First-principles data

[r²SCAN] 10H-CSi (P3m1): modulus of elasticity in shear = 203 GPa, Young's modulus = 469 GPa; vs observed: CSi (α (mainly 6H), P63mc): shear modulus 195 GPa (ceramic, hot-pressed, Al-based sintering aid, ultrasonic wave speeds); CSi (α, P63mc): Young's modulus 483 GPa (single crystal, whisker, vendor data)
[r²SCAN+rVV10] As2S2Sn (R-3m): modulus of elasticity in shear = 22 GPa, Young's modulus = 54 GPa